Calculated properties

compound	symmetry	system	functional	remark	result
cubic NbAl7	Fm-3m	-	LDA	-	cell volume per atom 16 Å³/atom
PbBi2TiO6	R3	-	B3PW91	-	calculated E_g 3.6 eV
rhombohedral ScGaZnO4	R3m	+1.5% biaxial strain in (0001), no Poisson relaxation	r2SCAN	-	lowest optical phonon frequency at Γ (imaginary shown as negative) 107.1 1/cm; ⟨ε_∞⟩ 4.079; zero-frequency electronic refractive index (directional average) 2.019; signed birefringence (n_ε − n_ω) -0.030
3R-TaS2	R3m	+1% biaxial strain in the (0001) plane	rVV10	-	average DOS within approximately ±0.2 eV of the Fermi level 0.850 states/eV per atom; average electron speed at the Fermi level 2.373 10⁵ m/s; strain energy 3.078 meV atom⁻¹; mean in-plane stress σ_∥ (positive = tensile) 2.403 GPa
rhombohedral GaBP2	R3m	uniaxial strain ∥ [1-100]: +3%	r2SCAN+D3(BJ)	-	calculated direct gap E_g,dir 1.210 eV
orthorhombic Ta5NbN10	Amm2	-	PBEsol	-	formation energy per atom -1.1 eV per atom
TaIn2	P4/mmm	-	r2SCAN+SOC	-	cell volume per atom 21 Å³/atom
trigonal Pb4Cd2Se5Te	P-3m1	-	DSH	-	calculated direct gap E_g,dir 0.761 eV
trigonal CoAuAgIn2	P3m1	-	optB88-vdW	-	average DOS within approximately ±0.2 eV of the Fermi level 0.729 states/eV per atom; spin polarization near the Fermi level -39.44 %; highest spin magnetic moment among all atomic sites 1.057 μ_B
hexagonal AuGa5	P-62m	-	r2SCAN+SOC	-	average DOS within approximately ±0.2 eV of the Fermi level 0.335 states/eV per atom
W2MnCr3	Amm2	-	optB88-vdW	doubtful: it includes the strain energy of another functional's geometry	formation energy per atom 0.1 eV per atom
Cu4SnP10	R3m	-	PBEsol	-	lowest optical phonon frequency at Γ (imaginary shown as negative) 60.24 1/cm; lattice thermal conductivity at room temperature, averaged over x, y and z 2.403 W m-1 K-1; κ_lat ⊥ c at room temperature 2.119 W m-1 K-1; κ_L,c(300 K) 2.972 W m-1 K-1; orientation-averaged phonon thermal conductivity at room temperature for isotopically pure material 2.420 W m-1 K-1
Ni6Ge2Si	P-62m	-	PBEsol	-	a-axis lattice constant 6.370 Å; unit cell dimension c 2.898 Å; volumetric mass density 8.569 g/cm^3; mean nearest-neighbour (NN) spacing 2.323 Å; shortest Ni nearest-neighbour distance 2.272 Å; maximum first-shell bond length around nickel 2.898 Å
chalcopyrite CdGeAs2	I-42d	-	PET-MAD-S 1.6 (machine-learned potential)	-	cell volume per atom 25 Å³/atom
rhombohedral Ga2Al3N5	R3m	at 4 GPa	PET-OMAD-S (machine-learned potential)	-	cell volume per atom 11 Å³/atom
Nb2Pd	Fmmm	-0.5% biaxial strain in the (100) plane	PBEsol	without LO-TO splitting	top zone-centre optical mode 237 1/cm
rhombohedral BaCa3Ge8	R32	uniaxial strain ∥ [0001]: -4.5%	PBEsol	-	cell volume per atom 24 Å³/atom
orthorhombic B4P2AsSb	Amm2	at 2.5 GPa	GFN1-xTB (tight binding)	-	cell volume per atom 13 Å³/atom
NiCdGa	Amm2	-	r2SCAN+rVV10	-	average DOS within approximately ±0.2 eV of the Fermi level 0.419 states/eV per atom
rhombohedral Au3TaS3Te	R3m	-	PBEsol	-	elastic modulus C13 27.42 GPa; elastic modulus C33 48.59 GPa; elastic modulus C44 23.86 GPa; ν (Hill average) 0.276; aggregate compressional wave velocity V_P 2.858 km/s; polycrystalline shear wave velocity 1.590 km/s
cubic YMgZnAl	F-43m	at 1.5 GPa	HSE06	-	cell volume per atom 20 Å³/atom
tetragonal ScYInGa	P4mm	-	HSE06	-	calculated E_g 0.0 eV
LaPtI	P-3m1	-	rVV10	-	cell volume per atom 33 Å³/atom
monoclinic CsRbIn2O2	Cm	-	HSE06	-	bulk modulus 21 GPa